Computed values

Q: What does r²SCAN+DMFT at 600 K with a fixed double counting, paramagnetic give for Pd$_{3}$S (Cmcm)?
A: The gap in the paramagnetic DMFT spectral function is 0.0 eV, the correlation-induced mass enhancement calculated with DMFT is 1.10, the DMFT Sommerfeld coefficient C$_{el}$/T per formula unit is 1.7 mJ/(mol K²), the largest equal-time local moment along one axis in DMFT is 0.73 μ_B and the largest screened local moment along one axis from paramagnetic DMFT is 0.00 μ_B.

Q: What does PBEsol+DMFT at 600 K with a fixed double counting give for Nb$_{7}$Ti$_{2}$S$_{14}$ (Cmcm) (double counting: fixed, bands: pbesol, kelvin: 600)?
A: The relative DMFT spectral weight of the magnetic ions at the poorer gap edge (taken as 0 for no gap or a gap set by a wide band) is 0.00 %.